Simulation summary

ZnAl2GeO6 (P-3m1) was studied in SevenNet-l3i5+D3(BJ) (machine-learned potential), where its enthalpy of formation equals -2.2 eV atom⁻¹.
Sc2CI2 (P-3m1) was studied in HSE06+D3(BJ), where its enthalpy of formation equals -1.3 eV atom⁻¹.
Within r²SCAN+rVV10, MgSn2Zn3O6 (P4mm) is found to have an enthalpy of formation of -1.5 eV atom⁻¹.
Within DFT-LDA, VMo2PtSe8 (P2/m) (remark: doubtful: it includes the strain energy of another functional's geometry) is found to have an enthalpy of formation of -0.4 eV atom⁻¹.
Sr4As2ClBr (Imma) was studied in r²SCAN, where its enthalpy of formation equals -1.9 eV atom⁻¹.
Within RPA@PBEsol, Ta2CrMn (Fm-3m) (remark: doubtful: it includes the strain energy of another functional's geometry) is found to have an enthalpy of formation of -0.2 eV atom⁻¹.
ScPd2Ga4 (R-3m) was studied in MACE-MPA-0 (machine-learned potential), where its enthalpy of formation equals -0.6 eV atom⁻¹.
ScAg2SbS4 (P2/m) was studied in DFT-LDA (remark: doubtful: it includes the strain energy of another functional's geometry), where its enthalpy of formation equals -0.7 eV atom⁻¹.
MnCoPt6 (P4mm) was studied in MACE-MPA-0 (machine-learned potential), where its enthalpy of formation equals -0.2 eV atom⁻¹.
Within GGA-PBEsol, Cs2SnF4I2 (I4/mmm) is found to have an enthalpy of formation of -2.2 eV atom⁻¹.
MgPd5AlGa (I4mm) was studied in r²SCAN, where its enthalpy of formation equals -0.7 eV atom⁻¹.
Within r²SCAN+D3(BJ), C17H10N5O8Se4 (P-1) is found to have an enthalpy of formation of -0.1 eV atom⁻¹.
Within r²SCAN+SOC, Cu3Ag3Sn2In2 (Pm) is found to have an enthalpy of formation of 0.1 eV atom⁻¹.
Within r²SCAN+rVV10, C24H15F6O8AsS8 (P-1) is found to have an enthalpy of formation of -0.5 eV atom⁻¹.
SrIn (R-3m) (started as CuPt type) was studied in RPA@r²SCAN, where its enthalpy of formation equals -0.2 eV atom⁻¹.
As measured, Al2Te3 (phase not stated) has a formation enthalpy of -78 kcal/mol, or -0.676 eV/atom (298 K, combustion microbomb calorimetry). Al2Te3 (I41md) was studied in r²SCAN, where its enthalpy of formation equals -0.5 eV atom⁻¹.
In3GaTeSe3 (Pm) (Pm order with 39% unlike pairs) was studied in rev-vdW-DF2, where its enthalpy of formation equals -0.4 eV atom⁻¹.
AuGaGeSe4 (I-4) was studied in GGA-PBEsol, where its enthalpy of formation equals -0.3 eV atom⁻¹.
LiZrIrSn (P-43m) was studied in PET-OMAD-S (machine-learned potential), where its enthalpy of formation equals -0.5 eV atom⁻¹.
TaCu6Al5 (Cmmm) was studied in SG4, where its enthalpy of formation equals -0.1 eV atom⁻¹.
Fe2Pt2CuNi2 (C2/m) was studied in PET-OMat-S (machine-learned potential), where its enthalpy of formation equals -0.1 eV atom⁻¹.
Within SevenNet-l3i5 (machine-learned potential), Ru2Ni3Ag3 (Pmm2) is found to have an enthalpy of formation of 0.5 eV atom⁻¹.
Pt4Ni3Sn (I4/mmm) (spins ferromagnetic) was studied in HSE (remark: doubtful: it includes the strain energy of another functional's geometry), where its enthalpy of formation equals -0.4 eV atom⁻¹.
Within DFT-LDA, Hf3ZrCN2 (R3m) (remark: doubtful: it includes the strain energy of another functional's geometry) is found to have an enthalpy of formation of -1.7 eV atom⁻¹.